Simulation summary

| Crystal | Symmetry | System | Theory | Remark | Surface energy [J/m2] |
|---|---|---|---|---|---|
| Lu2Mg2Ga2HfGeO12 | Ibca | (110) surface | DFT (r2SCAN) | may be polar | 1.7 |
| R-Nb2O5 | C2/m | (001) surface | r2SCAN+rVV10 | - | 0.8 |
| NiPt7(331) surface | Fm-3m | - | DFT (r2SCAN) | - | 2.0 |
| B2TeO6 | P-1 | (001) surface | r2SCAN+D4 | - | 0.1 |
| BiTiRuO6 | P312 | (0001) surface | DFT (r2SCAN) | - | 0.6 |
| In5Bi3O(111) surface | I4/mcm | - | r2SCAN+rVV10 | - | 0.5 |
| Fe2Co4ZnAl(112) surface | P4/mmm | - | DFT (r2SCAN) | - | 2.3 |
| TlLa7GaAl7O24 | R3 | (10-14) surface | DFT (r2SCAN) | - | 1.5 |